Simulation summary

According to transition-state theory on rev-vdW-DF2//r²SCAN+rVV10, bis(dimethylamino)dimethylsilane adsorbed on amorphous SiO2 with a methylated surface, used as a model of SiOCH, having 2.8 Si-CH3 and 1.4 OH per square nanometer (cell footprint 1.45 nm²) (remark: not checked against measurements; one patch of a glass that a learned potential made; the slab may have a lower form) has an Arrhenius activation energy for molecular desorption (250 °C) of 0.77 eV, a 150 °C rate constant for desorption as the intact molecule, as log10(k/s⁻¹) of 9.1, a 250 °C rate constant for desorption as the intact molecule, as log10(k/s⁻¹) of 10.8, a 350 °C rate constant for desorption as the intact molecule, as log10(k/s⁻¹) of 12.0 and a 450 °C rate constant for desorption as the intact molecule, as log10(k/s⁻¹) of 12.9.
At the transition-state theory on rev-vdW-DF2//r²SCAN+rVV10 level, MoO2Cl2 adsorbed on a full inhibitor layer of butanethiol (bound by BuSH → C4H9S* + ½ H2; 5.7 per nm²), less one molecule per cell, on bare Ru(0001) (1.57 nm² cell) (remark: not checked against measurements; it binds more strongly between the inhibitors; the adsorbed precursor is ionized, so this holds only at about one per cell; with estimated vibrations) shows an Arrhenius activation energy for molecular desorption (400 °C) of 0.67 eV, a 250 °C rate constant for desorption as the intact molecule, as log10(k/s⁻¹) of 9.9, a 400 °C rate constant for desorption as the intact molecule, as log10(k/s⁻¹) of 11.4 and a 550 °C rate constant for desorption as the intact molecule, as log10(k/s⁻¹) of 12.3.